ordered TiTe1.5S0.5 [#6]
functional: r²SCAN+rVV10
total magnetic moment per atom: 0.00 μB per atom

MgAlV4O8 [F-43m]
functional: DFT (r2SCAN)
density ρ: 4.44 g/cc
formation energy with respect to competing phases: 16 meV per atom
cohesive energy of the solid: 6.12 eV per atom
electronic density of states at the Fermi level N(E_F): 0.44 per eV per atom

BaSb2Te4 [#63]
functional: r²SCAN+rVV10
atomic volume: 35.4 Å3/atom

Nb4InBi [#99]
functional: r²SCAN+rVV10
atomic volume: 21.1 Å3/atom

Sn5O6 [#14]
functional: a fit to the RPA's screening (on r²SCAN's bands)
screening wave vector: 1.25 Å⁻¹

LiCu3AlSbO6 [C2/c]
functional: DFT (r2SCAN)
theoretical energy band gap: 1.41 eV

K5GdO4 [Pmmn]
functional: r²SCAN+rVV10
remark: the magnetic order is undecided
total magnetic moment per atom: 0.70 μB per atom

Fe9Zn [#166], (11-20) facet
functional: DFT (r2SCAN)
E_vac − E_F: 4.78 eV

CaV3O8 [#12]
functional: hybrid DFT (HSE06)
theoretical direct band gap: 2.65 eV
density ρ: 3.31 g/cc
formation energy with respect to competing phases: 18 meV per atom

Ni9Pd2B10 [#221]
functional: DFT (r2SCAN)
atomic volume: 9.1 Å3/atom

ZrPtIn [F-43m]
functional: DFT (r2SCAN)
density ρ: 10.11 g/cc
formation energy with respect to competing phases: 65 meV per atom
cohesive energy of the solid: 5.46 eV per atom
electronic density of states at the Fermi level N(E_F): 1.26 per eV per atom

Ba3Lu2O5I2 [I4/mmm]
functional: DFT (r2SCAN)
atomic volume: 23.0 Å3/atom

MnAt2 [#164]
functional: r²SCAN+rVV10
exfoliation energy per unit area: 14.2 meV/Å^2

LiAl2O2N [#36]
functional: G0W0@r²SCAN, before the exciton
theoretical QP gap E_g (G₀W₀, no e–h interaction): 6.67 eV

Ta6NbVP8 [#35], (110) facet
functional: DFT (r2SCAN)
γ_surf: 2.37 J/m^2

SrGdCuSe3 [Pnma]
functional: r²SCAN+rVV10
remark: the magnetic order is undecided
total magnetic moment per atom: 0.00 μB per atom

Ba5IrO8 [#2]
functional: DFT (r2SCAN)
shear elastic modulus: 30 GPa
Young's modulus: 79 GPa

CdMn12Al7Si11O44(AsO4) [#1]
functional: r²SCAN+U
shear elastic modulus: 82 GPa
Young's modulus: 211 GPa

Tl4MnRu3O14 [#166]
functional: hybrid DFT (HSE06)
theoretical direct band gap: 1.07 eV

Sc3Co2Al [#227]
functional: DFT (r2SCAN)
shear elastic modulus: 28 GPa
Young's modulus: 74 GPa

Mg4MnTaN6 [#5]
functional: DFT (r2SCAN)
compression modulus: 188 GPa

ScTiNb2C3N [#160]
functional: DFT (r2SCAN)
density ρ: 6.20 g/cc
formation energy with respect to competing phases: 29 meV per atom
cohesive energy of the solid: 7.25 eV per atom
electronic density of states at the Fermi level N(E_F): 0.24 per eV per atom

BeWO4 [#181]
functional: hybrid DFT (HSE06)
E_f: -2.36 eV per atom

YbMg2N2 [P-3m1]
functional: hybrid DFT (HSE06)
theoretical direct band gap: 1.04 eV
theoretical energy gap including spin-orbit interaction: 0.49 eV